Calculated properties

## Cu5Ge (space group R32, No. 155), (0001) plane strained biaxially by +2.4%, remaining dimensions unchanged
SevenNet-0 (machine-learned potential) results
remark: without LO-TO splitting
highest zone-center phonon frequency: 215 cm-1

## NbSe (space group P6_3/mmc, No. 194)
DFT (LDA) results
volume: 17.0 Å³/atom

## BaYPd2P2 (space group P-3m1, No. 164)
vdW-DF3-opt2 results
density of states within about 0.2 eV of the Fermi level: 0.252 states/eV per atom

## CaHfN2 (space group P4/nmm)
DFT (LDA) results
mean electronic relative permittivity: 6.805
long-wavelength refractive index (mean over directions): 2.609
birefringence (extraordinary less ordinary index): -0.019